DFT results

NiAs-type VTe (P63/mmc); DFT-PBE; density ρ: 6.79 g/cc; decomposition energy ΔEd (compound minus competing phases): 66 meV/atom; E_coh: 4.15 eV per atom; DOS at the Fermi level: 0.02 per eV per atom
cubic potassium hexachlorotantalate(IV) (K2TaCl6) (Fm-3m); DFT-PBE; density ρ: 3.02 g/cc; decomposition energy ΔEd (compound minus competing phases): 28 meV/atom; E_coh: 3.70 eV per atom; DOS at the Fermi level: 0.80 per eV per atom; vs experiment: K2TaCl6 (phase not stated): density 3.017 g/cm³
PuNi3-type GdFe3; DFT-r2SCAN; density ρ: 8.45 g/cc; decomposition energy ΔEd (compound minus competing phases): -6 meV/atom; E_coh: 4.51 eV per atom; DOS at the Fermi level: 0.69 per eV per atom
tetragonal KPN2 (I-42d); DFT-r2SCAN; density ρ: 3.29 g/cc; decomposition energy ΔEd (compound minus competing phases): -56 meV/atom; E_coh: 4.16 eV per atom
Co3ZnGe2 (P6/mmm); DFT-r2SCAN; density ρ: 7.84 g/cc; E_coh: 3.93 eV per atom; DOS at the Fermi level: 0.477 per eV per atom
orthorhombic magnesium orthosilicate (Mg2SiO4) (Imma); DFT-r2SCAN; density ρ: 3.48 g/cc; decomposition energy ΔEd (compound minus competing phases): 162 meV/atom; E_coh: 5.70 eV per atom; vs experiment: Mg2SiO4 (Pnma): density 3.2 g/cm³ (theoretical density)
tetragonal RbLu2OF5 (I-4m2); DFT-r2SCAN; density ρ: 6.89 g/cc; decomposition energy ΔEd (compound minus competing phases): 66 meV/atom; E_coh: 5.77 eV per atom
trigonal HfBF (P-3m1); r²SCAN+rVV10; density ρ: 9.96 g/cc; decomposition energy ΔEd (compound minus competing phases): 177 meV/atom; E_coh: 6.71 eV per atom; DOS at the Fermi level: 0.15 per eV per atom
trigonal AgCrTeO6 (P312); DFT-PBE; density ρ: 5.54 g/cc; decomposition energy ΔEd (compound minus competing phases): 118 meV/atom; E_coh: 4.12 eV per atom; DOS at the Fermi level: 0.22 per eV per atom
orthorhombic Na2CdS2 (Ibam); r²SCAN+rVV10; density ρ: 3.20 g/cc; decomposition energy ΔEd (compound minus competing phases): 47 meV/atom; E_coh: 3.01 eV per atom
KY2FeO5 (Immm); r²SCAN+U; density ρ: 4.80 g/cc; decomposition energy ΔEd (compound minus competing phases): 43 meV/atom
hexagonal TaNi6Al (P6_3/mmc); DFT-r2SCAN; density ρ: 10.16 g/cc; decomposition energy ΔEd (compound minus competing phases): 9 meV/atom; E_coh: 5.34 eV per atom; DOS at the Fermi level: 0.15 per eV per atom
hexagonal B4Se3S3I2 (P6_3/m), non-spin-polarized; r²SCAN+rVV10; density ρ: 3.30 g/cc; E_coh: 4.03 eV per atom
triclinic NiV4S8 (P-1); DFT-r2SCAN; density ρ: 3.92 g/cc; decomposition energy ΔEd (compound minus competing phases): 18 meV/atom; E_coh: 4.65 eV per atom; DOS at the Fermi level: 0.18 per eV per atom
triclinic Li10Be2O7 (P-1); DFT-PBE; density ρ: 2.11 g/cc; decomposition energy ΔEd (compound minus competing phases): 45 meV/atom; E_coh: 4.37 eV per atom
cubic CaGdRuH6 (F-43m); DFT-r2SCAN; density ρ: 5.49 g/cc; decomposition energy ΔEd (compound minus competing phases): 35 meV/atom; E_coh: 3.56 eV per atom; DOS at the Fermi level: 0.29 per eV per atom